Simulation summary

Q: What does r2SCAN+SOC give for the (10-10) surface plane of Cs<sub>4</sub>BeP<sub>2</sub> (cesium beryllium phosphide) (No. 166) (thickness t = 5.2 Å) (remark: doubtful: it includes the strain energy of another functional's geometry)?
A: The surface energy per unit area is 0.2 J/m2.

Task: estimate the GAM result for the (110) surface plane of NiGe<sub>2</sub> (nickel digermanide) (No. 225) (thickness t = 10.0 Å) (remark: doubtful: it includes the strain energy of another functional's geometry).
Answer: surface energy per unit area 0.7 J/m2

Q: What does PBEsol give for the (100) surface of Ba2Ag3Se2S2 (I4/mmm) (9.5 Å film)?
A: The surface energy per unit area is 0.4 J/m2.

Task: estimate the HSE06 result for intermetallic Co<sub>5</sub>Ni (10-10) (No. 189) (thickness t = 11.1 Å) (remark: doubtful: it includes the strain energy of another functional's geometry).
Answer: surface energy per unit area 1.0 J/m2

Q: What does HISS give for intermetallic PtPdZn<sub>4</sub> (100) (No. 12) (thickness t = 8.1 Å) (remark: doubtful: it includes the strain energy of another functional's geometry)?
A: The surface energy per unit area is 1.0 J/m2.

Task: estimate the PBEsol result for intermetallic LaRhAl<sub>2</sub> (110) (No. 63) (thickness t = 11.8 Å).
Answer: surface energy per unit area 1.5 J/m2

Q: What does HSE06 give for LaBiO<sub>2</sub>Se (010) (No. 11) (thickness t = 6.1 Å)?
A: The surface energy per unit area is 0.6 J/m2.

Task: estimate the HSE12 result for C54 titanium digermanide (110) (thickness t = 4.3 Å) (remark: doubtful: it includes the strain energy of another functional's geometry).
Answer: surface energy per unit area 1.5 J/m2

Q: What does HSE06 give for intermetallic La<sub>2</sub>Au<sub>6</sub>Al (11-20) (No. 164) (thickness t = 9.4 Å) (remark: doubtful: it includes the strain energy of another functional's geometry)?
A: The surface energy per unit area is 0.9 J/m2.

Q: What does BEEF-vdW give for intermetallic MgPd<sub>5</sub>Zn<sub>2</sub> (100) (No. 139) (thickness t = 10.2 Å) (remark: doubtful: it includes the strain energy of another functional's geometry)?
A: The surface energy per unit area is 1.3 J/m2.

Task: estimate the LDA result for the (100) surface plane of In<sub>2</sub>GaTe<sub>3</sub> (indium gallium telluride) (No. 139) (thickness t = 6.4 Å) (remark: doubtful: it includes the strain energy of another functional's geometry).
Answer: surface energy per unit area 0.5 J/m2

Task: estimate the PBEsol result for intermetallic Ca<sub>2</sub>Ag<sub>3</sub>In<sub>2</sub> (100) (No. 12) (thickness t = 5.1 Å).
Answer: surface energy per unit area 0.7 J/m2

Q: What does r2SCAN give for intermetallic TiIrAl<sub>2</sub> (100) (No. 119) (thickness t = 11.7 Å)?
A: The surface energy per unit area is 2.0 J/m2.

Task: estimate the r2SCAN+D3(BJ)-ATM+SOC result for the (100) surface plane of HfTi<sub>2</sub>N<sub>2</sub> (hafnium titanium nitride) (No. 71) (thickness t = 7.7 Å) (remark: doubtful: it includes the strain energy of another functional's geometry).
Answer: surface energy per unit area 3.3 J/m2

Q: What does r2SCAN+rVV10+SOC give for intermetallic Ti<sub>3</sub>MoAl<sub>2</sub> (10-10) (No. 164) (thickness t = 15.4 Å) (remark: doubtful: it includes the strain energy of another functional's geometry)?
A: The surface energy per unit area is 2.6 J/m2.

Q: What does MS0 give for intermetallic Ti<sub>2</sub>NbZn<sub>3</sub> (110) (No. 123) (thickness t = 7.9 Å) (remark: doubtful: it includes the strain energy of another functional's geometry)?
A: The surface energy per unit area is 2.0 J/m2.